Relaxed structures from a DFT study of these cases:
- tetrakis(ethylmethylamido)hafnium adsorbed on amorphous SiO2 with 4.1 Si-CH3 per nm²
- the reaction Hf(NEtMe)4 → Hf(NEtMe)3* + NEtMe* (opening one of the surface's Si-O bonds; Hf(NEtMe)4 = tetrakis(ethylmethylamido)hafnium) on amorphous SiO2 with 4.1 Si-CH3 per nm²

They can include metastable forms and reference structures, such as a clean host or a free molecule. Learned potentials proposed many of the starting structures, and made any amorphous part.

A slab (C18H56HfN4O54Si29), relaxed in r2SCAN+rVV10 with the first 34 atoms held:
162
Lattice="12.0481 0 0 -0.1842 12.0409 0 0 0 35" pbc="T T F"
H 6.495 8.504 6
H 1.397 2.37 6.221
H 5.891 4.253 6.189
H 11.44 11.547 6.236
O 0.269 11.59 6.618
O 0.771 2.226 6.933
O 8.161 3.645 7.092
H 10.634 4.226 7.212
Si 6.606 3.958 7.436
Si 6.571 8.685 7.449
Si 0.771 0.764 7.654
O 7.192 10.182 7.744
H 2.94 4.14 7.884
Si 9.444 3.98 8.027
O 5.941 2.668 8.148
O 7.549 7.546 8.092
O 5.076 8.57 8.086
O 2.237 0.405 8.21
O 6.488 5.182 8.481
O 9.145 0.083 8.704
O 11.695 0.874 8.784
O 9.067 5.368 8.81
O 3.884 10.753 8.875
O 9.703 2.679 8.951
Si 7.654 6.183 8.968
Si 7.948 10.878 9
Si 3.326 0.06 9.346
Si 10.2 1.178 9.301
Si 4.285 9.267 9.312
O 8.806 9.659 9.647
O 2.968 8.441 9.835
O 6.863 11.426 10.101
O 5.329 9.28 10.562
O 2.308 11.819 10.685
Si 2.993 4.304 9.334
O 2.978 5.897 9.493
O 4.468 1.165 9.659
Si 5.356 2.519 9.669
O 4.363 3.745 9.986
O 1.772 3.618 10.155
O 7.325 6.456 10.525
Si 2.843 7.035 10.601
O 6.504 2.625 10.828
O 10.33 1.08 10.899
Si 9.225 9.482 11.202
O 1.414 6.839 11.345
O 10.709 10.035 11.429
O 11.698 3.272 11.568
O 4.141 7.034 11.59
Si 1.267 3.34 11.671
O 9.041 7.971 11.715
Si 7.107 11.454 11.712
O 9.015 3.139 11.817
Si 10.436 2.329 11.928
Si 4.982 8.4 11.918
Si 7.57 2.406 12.034
Si 7.703 7.085 11.962
Si 2.025 0.325 12.128
O 7.923 0.839 12.062
O 8.209 10.356 12.092
O 1.965 1.96 12.208
O 0.339 11.858 12.346
O 6.423 7.957 12.514
O 1.64 4.604 12.654
Si 11.469 10.602 12.734
Si 1.166 6.165 12.808
O 5.892 11.22 12.753
O 3.976 9.259 12.852
O 8.063 5.979 13.061
O 0.366 9.362 13.165
O 2.795 11.678 13.25
O 10.745 1.762 13.395
O 11.726 6.207 13.46
O 7.077 2.715 13.555
H 3.796 3.776 13.557
O 1.96 7.201 13.804
Si 3.388 10.321 13.932
O 10.426 11.175 13.852
H 10.446 4.317 14.16
H 8.959 3.454 14.264
Si 1.173 8.559 14.315
H 4.278 2.334 14.448
Si 6.008 11.183 14.414
Si 10.341 0.637 14.49
C 4.008 3.386 14.552
Si 8.594 5.837 14.606
C 9.52 4.244 14.731
H 7.089 9.048 14.723
H 8.315 10.305 14.708
O 8.782 0.945 14.839
O 6.24 0.661 14.949
Si 7.382 1.799 14.91
H 4.878 3.92 14.94
O 2.275 9.59 14.865
Si 11.317 6.676 15.011
O 9.725 6.985 14.969
O 4.567 10.674 14.951
H 1.956 3.006 15.087
C 7.313 10.064 15.052
O 0.057 8.072 15.371
C 2.815 3.576 15.484
H 2.515 4.63 15.47
H 6.379 5.334 15.518
H 6.72 7.062 15.58
H 0.391 0.662 15.733
C 7.154 6.071 15.729
H 9.769 3.959 15.751
H -0.033 4.453 15.916
C 11.386 0.811 15.987
H 7.296 10.082 16.144
C 11.889 5.467 16.293
H 3.265 7.274 16.29
H 11.285 1.805 16.426
H 4.267 1.449 16.494
C 7.22 2.708 16.5
H 4.357 5.912 16.504
H 2.526 1.154 16.616
H 7.867 3.567 16.632
H 11.121 0.074 16.747
H 6.187 3.027 16.663
H 0.803 5.803 16.691
H 7.435 5.983 16.78
N 3.068 3.189 16.861
C 3.353 1.77 17.006
C 3.903 6.766 17.025
H 11.191 5.433 17.133
H 7.456 1.985 17.287
H 4.721 7.455 17.289
H 2.071 8.822 17.539
H 3.467 1.506 18.064
H 0.792 7.744 18.106
H 0.118 3.259 18.191
N 3.18 6.313 18.199
C 1.674 8.308 18.415
H 1.017 1.771 18.48
Hf 3.306 4.323 18.545
H 6.034 5.768 18.588
C 0.302 2.467 18.921
H 7.197 4.513 18.999
H 11.415 1.929 19.088
C 2.712 7.392 19.053
H 1.358 9.071 19.13
N 5.182 4.019 19.318
C 6.258 4.992 19.327
H 3.574 8.002 19.373
H 6.392 2.293 19.543
H 4.688 2.085 19.973
C 5.524 2.79 20.004
H 2.289 6.946 19.959
N 2.022 3.832 20.057
C 0.818 3.047 20.222
H 7.319 6.375 20.621
H 0.033 3.676 20.674
C 6.487 5.668 20.678
H 0.995 2.232 20.944
H 5.593 6.217 20.982
H 5.763 2.944 21.066
H 3.359 4.981 21.223
C 2.434 4.404 21.33
H 6.723 4.943 21.458
H 1.667 5.078 21.74
H 2.626 3.626 22.084

A slab (C18H56HfN4O54Si29), relaxed in r2SCAN+rVV10 with the first 34 atoms held:
162
Lattice="12.0481 0 0 -0.1842 12.0409 0 0 0 35" pbc="T T F"
H 6.495 8.504 6
H 1.397 2.37 6.221
H 5.891 4.253 6.189
H 11.44 11.547 6.236
O 0.269 11.59 6.618
O 0.771 2.226 6.933
O 8.161 3.645 7.092
H 10.634 4.226 7.212
Si 6.606 3.958 7.436
Si 6.571 8.685 7.449
Si 0.771 0.764 7.654
O 7.192 10.182 7.744
H 2.94 4.14 7.884
Si 9.444 3.98 8.027
O 5.941 2.668 8.148
O 7.549 7.546 8.092
O 5.076 8.57 8.086
O 2.237 0.405 8.21
O 6.488 5.182 8.481
O 9.145 0.083 8.704
O 11.695 0.874 8.784
O 9.067 5.368 8.81
O 3.884 10.753 8.875
O 9.703 2.679 8.951
Si 7.654 6.183 8.968
Si 7.948 10.878 9
Si 3.326 0.06 9.346
Si 10.2 1.178 9.301
Si 4.285 9.267 9.312
O 8.806 9.659 9.647
O 2.968 8.441 9.835
O 6.863 11.426 10.101
O 5.329 9.28 10.562
O 2.308 11.819 10.685
Si 2.999 4.307 9.334
O 2.996 5.901 9.484
O 4.469 1.164 9.659
Si 5.357 2.517 9.669
O 4.365 3.743 9.988
O 1.774 3.636 10.163
O 7.328 6.456 10.527
Si 2.849 7.033 10.596
O 6.508 2.621 10.825
O 10.332 1.08 10.899
Si 9.222 9.481 11.203
O 1.417 6.825 11.333
O 10.702 10.045 11.429
O 11.699 3.274 11.565
O 4.14 7.035 11.592
Si 1.267 3.345 11.676
O 9.041 7.97 11.718
Si 7.106 11.452 11.712
O 9.017 3.139 11.815
Si 10.439 2.33 11.927
Si 4.98 8.403 11.919
Si 7.574 2.401 12.031
Si 7.7 7.086 11.965
Si 2.026 0.331 12.126
O 7.93 0.835 12.059
O 8.203 10.351 12.095
O 1.969 1.965 12.206
O 0.338 11.868 12.341
O 6.421 7.961 12.514
O 1.631 4.603 12.672
Si 11.471 10.61 12.729
Si 1.158 6.168 12.8
O 5.89 11.224 12.753
O 3.973 9.261 12.852
O 8.047 5.985 13.073
O 0.371 9.367 13.145
O 2.794 11.682 13.248
O 10.75 1.766 13.396
O 11.709 6.229 13.431
O 7.081 2.706 13.551
H 3.628 3.657 13.735
O 1.95 7.204 13.796
Si 3.384 10.324 13.93
O 10.44 11.18 13.861
H 10.423 4.333 14.124
H 8.953 3.448 14.272
Si 1.166 8.565 14.302
Si 6.005 11.181 14.415
Si 10.352 0.642 14.495
Si 8.578 5.834 14.618
H 4.229 2.311 14.7
C 4.053 3.388 14.701
C 9.515 4.248 14.721
H 7.085 9.042 14.701
H 8.309 10.302 14.723
O 8.791 0.937 14.841
H 5.018 3.888 14.788
Si 7.39 1.791 14.906
O 2.265 9.596 14.858
O 6.247 0.656 14.954
Si 11.307 6.684 14.988
O 9.713 6.98 14.977
O 4.562 10.676 14.951
C 7.303 10.052 15.05
O 0.041 8.083 15.352
H 6.321 5.392 15.471
H 0.408 0.708 15.735
H 2.146 3.306 15.689
H 9.796 3.969 15.734
H 2.922 4.884 15.746
C 7.138 6.059 15.75
H 6.771 7.086 15.678
C 3.12 3.809 15.831
H -0.029 4.45 15.848
C 11.4 0.827 15.994
H 7.272 10.052 16.143
C 11.917 5.462 16.237
H 2.908 7.384 16.327
H 11.274 1.811 16.451
C 7.237 2.704 16.49
H 4.417 6.507 16.544
H 6.247 3.154 16.599
H 0.849 5.784 16.597
H 11.155 0.07 16.741
H 7.983 3.469 16.679
H 7.39 5.866 16.795
H 4.451 1.569 16.864
C 3.733 7.218 17.029
H 11.254 5.425 17.106
H 4.278 8.17 17.129
H 2.713 1.614 17.195
N 3.62 3.525 17.169
H 7.331 1.944 17.271
C 3.675 2.096 17.436
H 1.511 8.784 17.624
H 1.293 3.434 18.326
N 3.295 6.705 18.314
H 0.616 7.446 18.346
H 6.177 7.451 18.321
H 3.863 1.908 18.499
C 1.33 8.245 18.554
Hf 3.949 4.838 18.723
H 0.724 4.94 19.058
H 7.817 5.718 19.116
C 2.619 7.685 19.145
H 7.378 3.369 19.185
C 0.83 3.864 19.219
H 11.878 3.436 19.321
N 5.905 4.89 19.345
H 3.305 8.527 19.344
H 0.867 8.943 19.256
H 5.731 2.782 19.417
C 6.407 7.322 19.38
H 7.184 8.04 19.649
C 6.428 3.581 19.695
C 6.878 5.911 19.669
H 5.507 7.56 19.95
H 2.407 7.215 20.109
N 2.985 4.178 20.404
C 1.655 3.595 20.465
H 1.718 2.508 20.644
H 7.153 5.831 20.735
H 6.609 3.492 20.777
H 1.124 4.01 21.336
C 3.629 4.1 21.703
H 4.623 4.549 21.672
H 3.736 3.059 22.048
H 3.044 4.632 22.468

A slab (C18H56HfN4O54Si29), relaxed in r2SCAN+rVV10 with the first 34 atoms held:
162
Lattice="12.0481 0 0 -0.1842 12.0409 0 0 0 35" pbc="T T F"
H 6.495 8.504 6
H 1.397 2.37 6.221
H 5.891 4.253 6.189
H 11.44 11.547 6.236
O 0.269 11.59 6.618
O 0.771 2.226 6.933
O 8.161 3.645 7.092
H 10.634 4.226 7.212
Si 6.606 3.958 7.436
Si 6.571 8.685 7.449
Si 0.771 0.764 7.654
O 7.192 10.182 7.744
H 2.94 4.14 7.884
Si 9.444 3.98 8.027
O 5.941 2.668 8.148
O 7.549 7.546 8.092
O 5.076 8.57 8.086
O 2.237 0.405 8.21
O 6.488 5.182 8.481
O 9.145 0.083 8.704
O 11.695 0.874 8.784
O 9.067 5.368 8.81
O 3.884 10.753 8.875
O 9.703 2.679 8.951
Si 7.654 6.183 8.968
Si 7.948 10.878 9
Si 3.326 0.06 9.346
Si 10.2 1.178 9.301
Si 4.285 9.267 9.312
O 8.806 9.659 9.647
O 2.968 8.441 9.835
O 6.863 11.426 10.101
O 5.329 9.28 10.562
O 2.308 11.819 10.685
Si 2.997 4.308 9.334
O 2.993 5.901 9.484
O 4.469 1.164 9.66
Si 5.357 2.518 9.669
O 4.363 3.743 9.986
O 1.773 3.637 10.163
O 7.327 6.46 10.524
Si 2.848 7.033 10.597
O 6.507 2.626 10.825
O 10.332 1.082 10.9
Si 9.223 9.486 11.203
O 1.417 6.82 11.337
O 10.703 10.051 11.427
O 11.702 3.273 11.574
O 4.143 7.034 11.589
Si 1.271 3.345 11.677
O 9.046 7.974 11.716
Si 7.105 11.454 11.713
O 9.016 3.137 11.823
Si 10.439 2.328 11.932
Si 4.984 8.4 11.919
Si 7.57 2.405 12.035
Si 7.707 7.086 11.961
Si 2.028 0.328 12.127
O 7.923 0.839 12.06
O 8.205 10.355 12.095
O 1.973 1.963 12.204
O 0.341 11.867 12.346
O 6.426 7.956 12.514
O 1.641 4.599 12.676
Si 11.47 10.611 12.731
Si 1.162 6.162 12.805
O 5.891 11.222 12.756
O 3.978 9.256 12.855
O 8.072 5.975 13.052
O 0.365 9.364 13.146
O 2.798 11.677 13.246
O 10.751 1.76 13.398
O 11.717 6.214 13.449
O 7.067 2.713 13.554
O 1.951 7.206 13.795
Si 3.386 10.32 13.93
O 10.438 11.178 13.863
H 10.444 4.326 14.125
H 8.981 3.428 14.273
Si 1.165 8.564 14.301
H 2.986 3.156 14.376
Si 6.004 11.183 14.418
Si 10.343 0.639 14.497
Si 8.582 5.815 14.603
C 9.533 4.237 14.717
H 7.079 9.044 14.73
H 8.309 10.299 14.722
O 8.779 0.936 14.829
Si 7.381 1.795 14.908
H 4.582 3.641 14.945
O 2.263 9.595 14.857
O 6.237 0.659 14.957
Si 11.304 6.679 15.001
O 9.707 6.966 14.984
O 4.563 10.672 14.952
C 7.304 10.059 15.06
C 3.691 3.06 15.202
H 3.982 2.011 15.272
H 6.32 5.318 15.347
O 0.039 8.081 15.353
H 6.706 7.022 15.588
H 9.811 3.968 15.733
C 7.099 6.007 15.681
H 0.384 0.724 15.766
H 0.025 4.47 15.886
C 11.371 0.824 16.009
H 7.281 10.077 16.153
C 11.911 5.475 16.274
H 4.325 6.329 16.296
H 2.791 7.184 16.267
H 2.779 4.616 16.363
H 11.221 1.802 16.472
C 7.246 2.714 16.489
C 3.066 3.567 16.498
H 6.256 3.163 16.608
H 4.279 8.063 16.646
H 11.126 0.057 16.745
H 2.123 3.018 16.679
H 7.991 3.486 16.653
H 0.811 5.843 16.671
H 7.292 5.813 16.737
C 3.746 7.112 16.801
H 11.218 5.406 17.116
H 7.355 1.967 17.281
H 4.701 1.495 17.354
H 1.378 8.439 17.609
N 3.917 3.46 17.675
C 4.112 2.079 18.073
H 6.279 7.754 18.081
H 3.145 1.563 18.193
N 3.586 6.807 18.209
C 1.52 8.156 18.652
H 8.158 6.223 18.798
H 0.914 7.269 18.85
H 3.564 8.812 18.81
Hf 4.361 5.064 18.887
H 4.623 2.022 19.039
C 2.987 7.887 18.975
H 7.887 3.814 19.136
H 1.363 4.886 19.071
C 6.656 7.734 19.105
H 7.401 8.525 19.212
H 1.747 3.173 19.265
N 6.355 5.278 19.314
H 1.14 8.972 19.27
C 7.273 6.39 19.44
H 6.315 3.191 19.638
C 6.994 4.046 19.736
C 1.355 4.051 19.779
H 5.82 7.959 19.771
H 0.315 3.856 20.048
H 3.081 7.641 20.038
H 7.669 6.421 20.47
N 3.536 4.777 20.735
H 7.309 4.092 20.79
C 2.168 4.379 21.021
H 1.665 5.189 21.576
H 2.163 3.508 21.697
H 5.264 5.389 21.765
C 4.24 5.074 21.97
H 3.745 5.882 22.531
H 4.278 4.199 22.636

A slab (C18H56HfN4O54Si29), relaxed in r2SCAN+rVV10 with the first 34 atoms held:
162
Lattice="12.0481 0 0 -0.1842 12.0409 0 0 0 35" pbc="T T F"
H 6.495 8.504 6
H 1.397 2.37 6.221
H 5.891 4.253 6.189
H 11.44 11.547 6.236
O 0.269 11.59 6.618
O 0.771 2.226 6.933
O 8.161 3.645 7.092
H 10.634 4.226 7.212
Si 6.606 3.958 7.436
Si 6.571 8.685 7.449
Si 0.771 0.764 7.654
O 7.192 10.182 7.744
H 2.94 4.14 7.884
Si 9.444 3.98 8.027
O 5.941 2.668 8.148
O 7.549 7.546 8.092
O 5.076 8.57 8.086
O 2.237 0.405 8.21
O 6.488 5.182 8.481
O 9.145 0.083 8.704
O 11.695 0.874 8.784
O 9.067 5.368 8.81
O 3.884 10.753 8.875
O 9.703 2.679 8.951
Si 7.654 6.183 8.968
Si 7.948 10.878 9
Si 3.326 0.06 9.346
Si 10.2 1.178 9.301
Si 4.285 9.267 9.312
O 8.806 9.659 9.647
O 2.968 8.441 9.835
O 6.863 11.426 10.101
O 5.329 9.28 10.562
O 2.308 11.819 10.685
Si 2.996 4.306 9.336
O 2.989 5.9 9.481
O 4.469 1.165 9.66
Si 5.356 2.519 9.666
O 4.364 3.743 9.986
O 1.776 3.631 10.172
O 7.327 6.46 10.524
Si 2.85 7.031 10.596
O 6.519 2.63 10.807
O 10.333 1.084 10.903
Si 9.23 9.486 11.201
O 1.423 6.817 11.342
O 10.714 10.04 11.428
O 11.714 3.263 11.596
O 4.148 7.03 11.584
Si 1.285 3.34 11.69
O 9.044 7.976 11.715
Si 7.107 11.452 11.71
O 9.023 3.133 11.834
Si 10.446 2.323 11.946
Si 4.982 8.4 11.918
Si 7.569 2.411 12.024
Si 7.704 7.091 11.96
Si 2.031 0.32 12.132
O 7.909 0.842 12.068
O 8.218 10.364 12.09
O 1.986 1.956 12.214
O 0.341 11.864 12.357
O 6.425 7.964 12.514
O 1.661 4.597 12.684
Si 11.461 10.612 12.74
O 5.888 11.196 12.738
Si 1.173 6.159 12.811
O 3.966 9.247 12.851
O 8.061 5.985 13.059
O 0.35 9.371 13.188
O 2.798 11.664 13.25
O 10.75 1.762 13.422
O 11.724 6.205 13.446
O 7.036 2.738 13.528
O 1.956 7.209 13.798
O 10.404 11.187 13.844
Si 3.386 10.307 13.936
H 10.397 4.302 14.204
H 8.893 3.472 14.273
Si 1.167 8.558 14.324
Si 6.003 11.18 14.398
Si 10.301 0.637 14.504
Si 8.569 5.856 14.613
H 7.109 9.069 14.743
H 8.323 10.334 14.702
O 8.741 0.977 14.821
H 1.539 2.427 14.813
C 9.46 4.246 14.758
O 6.206 0.67 14.895
Si 7.334 1.819 14.881
O 2.273 9.585 14.874
O 4.575 10.652 14.947
Si 11.312 6.669 14.998
O 9.721 6.986 14.967
C 7.325 10.092 15.054
H 3.83 1.513 15.398
O 0.058 8.057 15.382
H 6.327 5.395 15.479
H 6.689 7.116 15.538
H 2.556 3.654 15.553
C 2.059 2.698 15.734
C 7.108 6.122 15.707
H 9.681 3.953 15.782
H 0.26 0.496 15.92
H 11.835 4.412 15.919
C 11.251 0.722 16.072
H 3.971 5.201 16.1
H 7.309 10.127 16.146
H 2.529 0.643 16.191
C 3.042 1.622 16.157
C 11.889 5.444 16.252
H 2.973 6.638 16.305
H 11.173 1.702 16.545
C 7.101 2.74 16.455
H 1.29 2.842 16.503
H 0.878 5.657 16.518
H 6.039 2.986 16.564
H 7.686 3.644 16.581
C 3.662 5.958 16.825
H 7.356 6.04 16.767
H 10.668 12.02 16.768
H 4.554 6.548 17.086
H 5.248 0.596 17.187
H 11.301 5.537 17.168
H 7.349 2.056 17.271
N 3.619 1.919 17.458
C 4.463 0.829 17.915
H 2.136 7.996 17.95
H 10.701 3.431 17.987
N 3.082 5.337 17.994
H 3.699 11.944 18.058
H 0.863 6.949 18.579
Hf 2.876 3.411 18.66
C 1.842 7.378 18.8
H 4.933 1.083 18.867
H 0.03 1.066 19.057
C 10.605 3.425 19.075
C 2.87 6.287 19.083
H 5.568 4.08 19.15
N 1.006 2.949 19.339
H 10.258 2.435 19.377
H 9.832 4.144 19.356
H 3.828 6.762 19.356
H 1.739 0.981 19.466
H 0.137 4.823 19.495
C 0.816 1.542 19.656
C 11.937 3.783 19.734
H 1.741 8.036 19.666
H 2.553 5.727 19.978
C 5.409 3.677 20.158
H 6.133 2.859 20.287
N 4.032 3.25 20.318
H 0.56 1.399 20.718
H 11.802 3.738 20.829
H 5.675 4.471 20.873
H 3.982 0.691 21.378
H 2.616 2.748 21.744
C 3.705 2.819 21.663
H 5.412 1.51 22.015
C 4.322 1.478 22.054
H 4.024 3.587 22.388
H 4.037 1.204 23.072

A slab (C18H56HfN4O54Si29), relaxed in r2SCAN+rVV10 with the first 34 atoms held:
162
Lattice="12.0481 0 0 -0.1842 12.0409 0 0 0 35" pbc="T T F"
H 6.495 8.504 6
H 1.397 2.37 6.221
H 5.891 4.253 6.189
H 11.44 11.547 6.236
O 0.269 11.59 6.618
O 0.771 2.226 6.933
O 8.161 3.645 7.092
H 10.634 4.226 7.212
Si 6.606 3.958 7.436
Si 6.571 8.685 7.449
Si 0.771 0.764 7.654
O 7.192 10.182 7.744
H 2.94 4.14 7.884
Si 9.444 3.98 8.027
O 5.941 2.668 8.148
O 7.549 7.546 8.092
O 5.076 8.57 8.086
O 2.237 0.405 8.21
O 6.488 5.182 8.481
O 9.145 0.083 8.704
O 11.695 0.874 8.784
O 9.067 5.368 8.81
O 3.884 10.753 8.875
O 9.703 2.679 8.951
Si 7.654 6.183 8.968
Si 7.948 10.878 9
Si 3.326 0.06 9.346
Si 10.2 1.178 9.301
Si 4.285 9.267 9.312
O 8.806 9.659 9.647
O 2.968 8.441 9.835
O 6.863 11.426 10.101
O 5.329 9.28 10.562
O 2.308 11.819 10.685
Si 2.997 4.306 9.335
O 2.989 5.899 9.487
O 4.469 1.165 9.659
Si 5.356 2.518 9.669
O 4.364 3.744 9.987
O 1.774 3.631 10.163
O 7.325 6.457 10.525
Si 2.848 7.034 10.598
O 6.507 2.622 10.824
O 10.33 1.079 10.9
Si 9.223 9.48 11.203
O 1.417 6.83 11.338
O 10.704 10.038 11.433
O 11.698 3.272 11.563
O 4.141 7.034 11.591
Si 1.266 3.343 11.675
O 9.039 7.97 11.716
Si 7.106 11.452 11.711
O 9.015 3.138 11.814
Si 10.437 2.329 11.927
Si 4.979 8.403 11.919
Si 7.572 2.403 12.03
Si 7.698 7.086 11.963
Si 2.024 0.328 12.127
O 7.925 0.836 12.061
O 8.206 10.354 12.094
O 1.967 1.963 12.207
O 0.335 11.867 12.338
O 6.421 7.962 12.515
O 1.627 4.603 12.668
Si 11.47 10.609 12.733
Si 1.156 6.167 12.802
O 5.89 11.218 12.75
O 3.971 9.26 12.852
O 8.046 5.982 13.068
O 0.375 9.372 13.156
O 2.788 11.676 13.252
O 10.748 1.768 13.397
O 11.707 6.229 13.43
O 7.078 2.71 13.549
H 3.716 3.686 13.608
O 1.949 7.2 13.802
Si 3.383 10.319 13.934
O 10.438 11.183 13.862
H 10.421 4.332 14.144
H 8.941 3.461 14.264
Si 1.168 8.561 14.31
Si 6.006 11.179 14.411
Si 10.348 0.645 14.496
H 4.295 2.308 14.542
C 4.053 3.371 14.595
Si 8.573 5.841 14.616
C 9.504 4.251 14.728
H 7.087 9.043 14.727
H 8.312 10.301 14.7
O 8.787 0.944 14.841
H 4.971 3.916 14.82
O 6.245 0.656 14.945
Si 7.384 1.796 14.904
O 2.272 9.586 14.868
O 4.564 10.674 14.95
Si 11.302 6.684 14.986
O 9.709 6.988 14.969
C 7.311 10.061 15.049
H 2.068 3.112 15.387
O 0.041 8.079 15.358
H 6.347 5.347 15.514
H 2.738 4.723 15.621
H 6.707 7.071 15.606
H 0.4 0.709 15.74
C 2.994 3.657 15.652
H 9.768 3.961 15.743
C 7.13 6.073 15.741
H -0.02 4.452 15.84
C 11.393 0.832 15.996
H 7.299 10.085 16.142
C 11.895 5.457 16.239
H 11.268 1.819 16.447
H 3.045 7.319 16.418
C 7.214 2.702 16.49
H 4.332 1.419 16.634
H 6.192 3.068 16.621
H 0.808 5.791 16.638
H 11.145 0.079 16.747
H 7.895 3.53 16.656
H 4.367 6.185 16.659
H 7.4 5.963 16.793
H 2.586 1.353 16.921
N 3.391 3.311 17.007
H 11.202 5.394 17.081
C 3.514 1.876 17.205
C 3.773 6.964 17.16
H 7.39 1.959 17.272
H 4.459 7.797 17.377
H 1.599 8.665 17.679
H 1.034 3.094 18.116
H 3.69 1.648 18.264
N 3.162 6.436 18.367
H 0.55 7.424 18.369
C 1.339 8.142 18.6
Hf 3.655 4.5 18.663
H 0.402 4.524 18.944
C 0.534 3.442 19.025
H 5.995 6.552 18.952
H 11.593 2.981 19.065
H 7.43 5.543 19.12
C 2.547 7.443 19.214
H 7.244 3.21 19.279
N 5.598 4.54 19.301
H 0.936 8.88 19.297
H 5.661 2.441 19.427
C 6.417 5.718 19.523
H 3.301 8.204 19.476
C 6.246 3.316 19.729
H 2.251 6.956 20.148
C 1.337 3.105 20.268
N 2.648 3.731 20.276
H 1.429 2.01 20.37
H 6.369 3.253 20.819
C 6.534 6.135 20.988
H 7.173 7.015 21.09
H 0.776 3.441 21.154
H 5.548 6.378 21.392
C 3.263 3.596 21.585
H 4.247 4.066 21.603
H 6.966 5.34 21.598
H 3.386 2.54 21.874
H 2.648 4.071 22.364

A slab (C18H56HfN4O54Si29), relaxed in r2SCAN+rVV10 with the first 34 atoms held:
162
Lattice="12.0481 0 0 -0.1842 12.0409 0 0 0 35" pbc="T T F"
H 6.495 8.504 6
H 1.397 2.37 6.221
H 5.891 4.253 6.189
H 11.44 11.547 6.236
O 0.269 11.59 6.618
O 0.771 2.226 6.933
O 8.161 3.645 7.092
H 10.634 4.226 7.212
Si 6.606 3.958 7.436
Si 6.571 8.685 7.449
Si 0.771 0.764 7.654
O 7.192 10.182 7.744
H 2.94 4.14 7.884
Si 9.444 3.98 8.027
O 5.941 2.668 8.148
O 7.549 7.546 8.092
O 5.076 8.57 8.086
O 2.237 0.405 8.21
O 6.488 5.182 8.481
O 9.145 0.083 8.704
O 11.695 0.874 8.784
O 9.067 5.368 8.81
O 3.884 10.753 8.875
O 9.703 2.679 8.951
Si 7.654 6.183 8.968
Si 7.948 10.878 9
Si 3.326 0.06 9.346
Si 10.2 1.178 9.301
Si 4.285 9.267 9.312
O 8.806 9.659 9.647
O 2.968 8.441 9.835
O 6.863 11.426 10.101
O 5.329 9.28 10.562
O 2.308 11.819 10.685
Si 2.991 4.306 9.336
O 2.969 5.899 9.49
O 4.467 1.167 9.66
Si 5.354 2.522 9.667
O 4.364 3.749 9.983
O 1.777 3.621 10.169
O 7.33 6.457 10.526
Si 2.843 7.035 10.602
O 6.508 2.63 10.819
O 10.33 1.084 10.9
Si 9.228 9.485 11.203
O 1.42 6.834 11.36
O 10.711 10.041 11.432
O 11.708 3.27 11.581
O 4.147 7.029 11.583
Si 1.279 3.34 11.687
O 9.043 7.976 11.718
Si 7.108 11.454 11.71
O 9.016 3.142 11.819
Si 10.438 2.332 11.93
Si 4.982 8.397 11.916
Si 7.569 2.411 12.028
Si 7.705 7.087 11.963
Si 2.03 0.324 12.131
O 7.915 0.843 12.064
O 8.215 10.363 12.092
O 1.98 1.958 12.217
O 0.341 11.865 12.35
O 6.424 7.959 12.514
O 1.651 4.601 12.675
Si 11.471 10.608 12.738
O 5.889 11.206 12.742
Si 1.167 6.16 12.823
O 3.965 9.247 12.846
O 8.062 5.983 13.066
O 0.37 9.367 13.163
O 2.8 11.668 13.248
O 10.735 1.764 13.397
O 7.061 2.725 13.544
O 11.721 6.203 13.468
O 1.951 7.198 13.825
Si 3.388 10.308 13.931
O 10.429 11.18 13.86
H 10.424 4.322 14.196
H 8.949 3.442 14.301
Si 1.167 8.563 14.32
Si 6.007 11.177 14.402
Si 10.329 0.641 14.495
Si 8.567 5.837 14.619
H 7.102 9.056 14.727
H 8.323 10.317 14.703
O 8.763 0.945 14.831
C 9.494 4.246 14.761
O 6.216 0.663 14.918
Si 7.363 1.795 14.89
O 2.272 9.591 14.871
O 4.577 10.647 14.942
H 3.221 2.614 14.974
Si 11.304 6.685 15.013
O 9.709 6.974 14.989
C 7.322 10.074 15.048
H 2.712 4.266 15.301
H 1.533 2.947 15.37
O 0.034 8.09 15.367
H 6.307 5.374 15.454
C 2.565 3.226 15.598
H 6.703 7.085 15.592
C 7.101 6.076 15.717
H 0.36 0.698 15.799
H 9.74 3.978 15.787
H 2.87 0.469 15.879
C 11.346 0.861 16
H 11.877 4.461 16.03
H 7.303 10.1 16.14
C 11.917 5.511 16.307
H 11.235 1.881 16.371
C 7.161 2.714 16.47
H 6.149 3.123 16.523
H 0.91 5.763 16.522
H 4.379 0.915 16.684
H 7.866 3.515 16.659
H 11.058 0.182 16.803
H 7.345 5.943 16.772
C 3.321 0.674 16.859
C 2.874 3.048 17.082
H 3.931 3.327 17.245
H 11.357 5.645 17.237
H 1.049 10.802 17.221
H 7.251 1.979 17.275
H 3.121 11.764 17.413
N 2.631 1.717 17.598
H 2.281 3.756 17.671
H 1.234 8.387 17.751
H 11.567 10.151 17.777
H 0.05 2.944 18.121
C 0.539 10.407 18.106
C 1.254 9.132 18.549
H 10.5 3.392 18.719
H 5.012 1.895 18.758
H 2.296 9.347 18.798
C 11.391 2.802 18.944
H 11.099 1.748 18.962
N 0.486 11.44 19.131
Hf 1.942 0.988 19.367
H 0.781 8.691 19.429
H 10.516 11.105 19.688
C 5.058 2.105 19.827
H 6.039 2.529 20.05
H 4.306 2.868 20.052
C 11.521 11.172 20.135
H 0.194 4.304 20.228
C -0.034 3.225 20.262
H 5.601 0.1 20.386
N 3.508 0.276 20.473
C 4.83 0.847 20.644
N 1.171 2.475 20.555
H 11.694 10.233 20.68
H 11.498 11.974 20.879
H 3.902 10.349 21.02
H 11.278 3.099 21.074
H 2.179 10.703 21.195
C 3.178 11.13 21.298
H 4.99 1.076 21.712
C 1.746 2.902 21.817
H 2.012 3.97 21.797
H 2.647 2.33 22.043
H 3.343 11.36 22.362
H 1.041 2.763 22.651
